Calculated properties

[r2SCAN+rVV10] BiLi5Sb2Yb2 (I4mm): E_form = -0.85 eV/atom
[DFT (PBE)] BaKS4V (I-4): E_form = -1.28 eV/atom
[r2SCAN meta-GGA] O6PbVW (P4mm): E_form = -2.20 eV/atom
[r2SCAN meta-GGA] calcium perchlorate (C2/m): E_form = -0.63 eV/atom; vs expt.: Ca(ClO4)2 (Pbca): formation enthalpy = -176.09 kcal/mol, or -0.69418 eV/atom (298 K)
[r2SCAN+U] CuVF6 (P21/c): E_form = -2.53 eV/atom
[r2SCAN+U] Cr2MnO8Sb (Imm2): E_form = -1.96 eV/atom
[r2SCAN meta-GGA] BrCsI (I4/mmm): E_form = -1.38 eV/atom
[r2SCAN+U] CoHO5PZn (P-1): E_form = -1.92 eV/atom
[r2SCAN+rVV10] BiILa4O4 (C2/m): E_form = -3.12 eV/atom
[r2SCAN+U] Na2O6OsV (R3): E_form = -1.88 eV/atom
[r2SCAN meta-GGA] RbLaTiO4 (P4/nmm): E_form = -3.23 eV/atom
[DFT (PBE)] Au2K2SeTe (Pmmn): E_form = -0.68 eV/atom
[r2SCAN+rVV10] NaTl2LaF6 (C2/c): E_form = -3.08 eV/atom
[r2SCAN+rVV10] ordered Cs0.5Rb0.5Cl (Fm-3m): E_form = -2.30 eV/atom
[r2SCAN meta-GGA] C2Ta3 (P-3m1): E_form = -0.69 eV/atom
[r2SCAN meta-GGA] BrSeTa (P-1): E_form = -0.95 eV/atom
[DFT (PBE)] Au2Ho (Imma): E_form = -0.78 eV/atom
[r2SCAN meta-GGA] Al2LaNi (Cmcm): E_form = -0.61 eV/atom
[r2SCAN+D4] CClNS (P21): E_form = 0.32 eV/atom
[r2SCAN+U] calcium titanium trioxide (R3c): E_form = -3.44 eV/atom; vs expt.: CaTiO3 (monoclinic): formation enthalpy = -1662 kJ/mol
[r2SCAN meta-GGA] AcAl2Au (Cmcm): E_form = -0.62 eV/atom
[r2SCAN meta-GGA] OTiZr8 (C2/m): E_form = -0.56 eV/atom
[DFT (PBE)] Tb2Mg (I4/mmm): E_form = -0.05 eV/atom
[DFT (PBEsol)] BFeTi (Pnma): E_form = -0.68 eV/atom
[r2SCAN meta-GGA] NiSiO3 (R-3): E_form = -2.19 eV/atom
[r2SCAN+U+rVV10] RaMnO(BO3) (P21/m): E_form = -2.61 eV/atom
[r2SCAN+rVV10] CsIrS2 (R-3m): E_form = -0.84 eV/atom
[DFT (PBE)] zirconium pentatelluride (Cmcm): E_form = -0.51 eV/atom
[r2SCAN+U] Nb2VO6 (P21/c): E_form = -2.88 eV/atom
[r2SCAN meta-GGA] Cs2NiP2 (Cmcm): E_form = -0.59 eV/atom
[r2SCAN+rVV10] NiTaTe (P21/m): E_form = -0.27 eV/atom
[r2SCAN+D4] Cl4H4NP (P-1): E_form = -0.74 eV/atom